| Formula | Space group | Case | Theory | Remark | ²⁹Si principal hyperfine coupling constant (smallest in magnitude) [MHz] | ²⁹Si hyperfine parameter A_2 (principal values ordered by magnitude) [MHz] | ²⁹Si A-tensor eigenvalue of greatest magnitude [MHz] |
|---|---|---|---|---|---|---|---|
| diamond cubic Si | Fd-3m | In on Si's site next to In on Si's site, charge -1, spin 1/2, about D3d symmetry, nucleus: Si with 4 Si at 2.34 to 2.36 Å, 5.83 Å from the atom with the most spin, mean of 6 alike | hybrid DFT (HSE06) | the isotropic part lacks core polarization | -10.8 | -11.1 | -16.2 |
| 4H-CSi | - | C-site F adjacent to interstitial N, 4H polytype, charge +1, spin 1/2, on the hexagonal site of C, about Cs symmetry, nucleus: Si with 4 C at 1.88 to 1.90 Å, 3.02 Å from the atom with the most spin, mean of 2 alike | hybrid DFT (HSE06) | a lower, rearranged state exists; the isotropic part lacks core polarization | -1.61 | -1.96 | -4.45 |